Computed values

Calculations on BaZnGe (space group P6$_3$/mmc, No. 194) with r2SCAN meta-GGA yield a states at the Fermi level per eV per atom of its element (Ba 5d) of 0.30, a states at the Fermi level per eV per atom of its element (Zn 3d) of 0.005, a states at the Fermi level per eV per atom of its element (Ge 4s) of 0.004 and a states at the Fermi level per eV per atom of its element (Ge 4p) of 0.18.
With r²SCAN+rVV10, we obtain for Y$_8$As$_3$PTe$_4$ (space group R-3m, No. 166) a states at the Fermi level per eV per atom of its element (Y 4d) of 0.67, a states at the Fermi level per eV per atom of its element (As 4s) of 0.004, a states at the Fermi level per eV per atom of its element (As 4p) of 0.073, a states at the Fermi level per eV per atom of its element (P 3p) of 0.062, a states at the Fermi level per eV per atom of its element (Te 5s) of 0.005 and a states at the Fermi level per eV per atom of its element (Te 5p) of 0.091.
With r2SCAN meta-GGA, we obtain for Zr$_2$Ru$_5$GeSi$_2$ (space group P4/mbm, No. 127) a states at the Fermi level per eV per atom of its element (Zr 4d) of 0.46, a states at the Fermi level per eV per atom of its element (Ru 4d) of 0.26, a states at the Fermi level per eV per atom of its element (Ge 4s) of 0.006, a states at the Fermi level per eV per atom of its element (Ge 4p) of 0.043 and a states at the Fermi level per eV per atom of its element (Si 3p) of 0.077.
Calculations on Ga14AlSn (space group P4/mmm) with r2SCAN meta-GGA yield a states at the Fermi level per eV per atom of its element (Ga 4s) of 0.13, a states at the Fermi level per eV per atom of its element (Ga 4p) of 0.26, a states at the Fermi level per eV per atom of its element (Al 3p) of 0.23, a states at the Fermi level per eV per atom of its element (Sn 5s) of 0.11 and a states at the Fermi level per eV per atom of its element (Sn 5p) of 0.34.
With r²SCAN+rVV10, we obtain for Ga$_2$SnBi (space group P2$_1$/m, No. 11) a states at the Fermi level per eV per atom of its element (Ga 4s) of 0.088, a states at the Fermi level per eV per atom of its element (Ga 4p) of 0.26, a states at the Fermi level per eV per atom of its element (Sn 5s) of 0.080, a states at the Fermi level per eV per atom of its element (Sn 5p) of 0.39, a states at the Fermi level per eV per atom of its element (Bi 6s) of 0.045 and a states at the Fermi level per eV per atom of its element (Bi 6p) of 0.44.
With r2SCAN meta-GGA, we obtain for CaCu$_2$Al$_9$ (space group I4$_1$/amd, No. 141) a states at the Fermi level per eV per atom of its element (Ca 3d) of 0.34, a states at the Fermi level per eV per atom of its element (Cu 3d) of 0.10 and a states at the Fermi level per eV per atom of its element (Al 3p) of 0.26.
With r2SCAN meta-GGA, we obtain for Co3Zn2 (space group R-3m) a states at the Fermi level per eV per atom of its element (Co 3d) of 0.72 and a states at the Fermi level per eV per atom of its element (Zn 3d) of 0.012.
Calculations on Fe$_2$Ni$_8$Sn (space group C2/m, No. 12) with r2SCAN meta-GGA yield a states at the Fermi level per eV per atom of its element (Fe 3d) of 0.50, a states at the Fermi level per eV per atom of its element (Ni 3d) of 0.70, a states at the Fermi level per eV per atom of its element (Sn 5s) of 0.067 and a states at the Fermi level per eV per atom of its element (Sn 5p) of 0.27.
With r2SCAN meta-GGA, we obtain for BaZnGa (space group Cmce, No. 64) a states at the Fermi level per eV per atom of its element (Ba 5d) of 0.78, a states at the Fermi level per eV per atom of its element (Zn 3d) of 0.014, a states at the Fermi level per eV per atom of its element (Ga 4s) of 0.055 and a states at the Fermi level per eV per atom of its element (Ga 4p) of 0.95.
Calculations on Ta$_3$V$_2$Ge$_3$ (space group P6$_3$/mcm, No. 193) with r2SCAN meta-GGA yield a states at the Fermi level per eV per atom of its element (Ta 5d) of 1.02, a states at the Fermi level per eV per atom of its element (V 3d) of 0.72, a states at the Fermi level per eV per atom of its element (Ge 4s) of 0.011 and a states at the Fermi level per eV per atom of its element (Ge 4p) of 0.065.
Calculations on TiNb$_6$Mo$_5$ (space group Cmmm, No. 65) with r2SCAN meta-GGA yield a states at the Fermi level per eV per atom of its element (Ti 3d) of 1.79, a states at the Fermi level per eV per atom of its element (Nb 4d) of 0.71 and a states at the Fermi level per eV per atom of its element (Mo 4d) of 0.66.
With r2SCAN meta-GGA, we obtain for Ti4Rh3Cu4 (space group Immm) a states at the Fermi level per eV per atom of its element (Ti 3d) of 0.92, a states at the Fermi level per eV per atom of its element (Rh 4d) of 0.42 and a states at the Fermi level per eV per atom of its element (Cu 3d) of 0.068.
Calculations on La$_2$Cu$_7$Zn$_2$Al (space group P2/m, No. 10) with r2SCAN meta-GGA yield a states at the Fermi level per eV per atom of its element (La 5d) of 1.20, a states at the Fermi level per eV per atom of its element (La 4f) of 0.087, a states at the Fermi level per eV per atom of its element (Cu 3d) of 0.11, a states at the Fermi level per eV per atom of its element (Zn 3d) of 0.012 and a states at the Fermi level per eV per atom of its element (Al 3p) of 0.45.
Calculations on Mn$_2$RhCu (space group Pmm2, No. 25) with r2SCAN meta-GGA yield a states at the Fermi level per eV per atom of its element (Mn 3d) of 0.26, a states at the Fermi level per eV per atom of its element (Rh 4d) of 0.48 and a states at the Fermi level per eV per atom of its element (Cu 3d) of 0.096.
With r2SCAN meta-GGA, we obtain for LaCuAlGe$_2$ (space group I-4m2, No. 119) a states at the Fermi level per eV per atom of its element (La 5d) of 0.58, a states at the Fermi level per eV per atom of its element (La 4f) of 0.14, a states at the Fermi level per eV per atom of its element (Cu 3d) of 0.16, a states at the Fermi level per eV per atom of its element (Al 3p) of 0.13, a states at the Fermi level per eV per atom of its element (Ge 4s) of 0.056 and a states at the Fermi level per eV per atom of its element (Ge 4p) of 0.35.
Calculations on PuPdIn (space group P6$_3$/mmc, No. 194) with r2SCAN meta-GGA yield a states at the Fermi level per eV per atom of its element (Pu 6d) of 0.48, a states at the Fermi level per eV per atom of its element (Pu 5f) of 1.21, a states at the Fermi level per eV per atom of its element (Pd 4d) of 0.23, a states at the Fermi level per eV per atom of its element (In 5s) of 0.033 and a states at the Fermi level per eV per atom of its element (In 5p) of 0.43.